formula; symmetry; system; functional; result
YAlO3; Pnma; +1% biaxial strain in the (001) plane; HSE06 hybrid DFT; "largest Al–ligand distance in the first coordination shell 1.934 Å; lattice strain perpendicular to the (001) planes -0.694 %"
CoPd2NiSi4; Pm, No. 6; (001)-plane biaxial strain: -1%; DFT (PBEsol); mean atomic volume 12.9 Å³/atom